First-principles data

Rb2GeBr6 (Fm-3m, no. 225) / rev-vdW-DF2 / formation energy -1.12 eV per atom